Calculated properties

crystal & space group & case & method & result \\
\hline
purple gold (Al2Au) & - & Bi atom occupying an Al lattice site, 1 in 32 & rVV10 & density of states within about 0.4 eV of the Fermi level 0.322 states/eV per atom \\
MgSc2CSb & P2/m & - & r2SCAN meta-GGA & density of states within about 0.4 eV of the Fermi level 0.436 states/eV per atom \\
ordered PtTe0.875Se0.125 & R3m & - & vdW-DF-cx & density of states within about 0.4 eV of the Fermi level 0.465 states/eV per atom \\
Al3In5Pt6Si & R3 & - & DFT (PBEsol) & density of states within about 0.4 eV of the Fermi level 0.229 states/eV per atom; shear modulus (Hill average) 44.16 GPa; Young's modulus (Hill average) 119.7 GPa; highest zone-centre vibration of the computed cell 332.8 cm⁻¹; energy of mixing from Pt6In8Si and Pt6Al8Si in the R-3 structure 60.10 meV/atom; Poisson's ratio (Hill average) 0.356 \\
C2GeInTi4 & P-6m2 & neutral In vacancy, 32-atom cell & r2SCAN meta-GGA & density of states within about 0.4 eV of the Fermi level 0.489 states/eV per atom \\
NiP2 & Pnnm & - & BLYP & density of states within about 0.4 eV of the Fermi level 0.242 states/eV per atom \\
Sc2RuZn4 & P4/nmm & - & DFT (PBEsol) & density of states within about 0.4 eV of the Fermi level 0.286 states/eV per atom \\
Al2BaMgSi & Imm2 & - & DFT (PBEsol) & density of states within about 0.4 eV of the Fermi level 0.352 states/eV per atom \\
AgMg2Pt9 & P4/mmm & Cu atom occupying a Mg lattice site, 1 in 4 & vdW-DF-C09 & density of states within about 0.4 eV of the Fermi level 0.815 states/eV per atom \\
delta-WN & P-6m2 & La substituting for W, 5.56% La & r2SCAN+rVV10+SOC & density of states within about 0.4 eV of the Fermi level 0.248 states/eV per atom \\
BaLaSb & I4/mmm & - & SCAN+rVV10 & density of states within about 0.4 eV of the Fermi level 1.043 states/eV per atom \\
Ag2Pd9Sc & P4/mmm & - & DFT (PBEsol) & density of states within about 0.4 eV of the Fermi level 0.861 states/eV per atom \\
Mn3Pd4Zn & I4/mmm & neutral Mn vacancy (next to 4 Mn and 8 Pd), 32-atom cell & DFT (PBEsol) & density of states within about 0.4 eV of the Fermi level 0.406 states/eV per atom; spin polarisation near the Fermi level -0.21 %; net spin moment of the cell 4.55 μB; largest spin moment on one atom 3.945 μB \\
C2FeSc2 & C2/m & Ru atom occupying a Fe lattice site, 1 in 6 & DFT (PBEsol) & density of states within about 0.4 eV of the Fermi level 0.602 states/eV per atom; spin polarisation near the Fermi level 6.80 %; net spin moment of the cell 2.81 μB; largest spin moment on one atom 0.636 μB \\
ordered Zr0.375Ti0.625N & R-3m & - & optB88-vdW & density of states within about 0.4 eV of the Fermi level 0.407 states/eV per atom \\
TiMoMn4 & F-43m & - & DFT (PBEsol) & density of states within about 0.4 eV of the Fermi level 1.432 states/eV per atom \\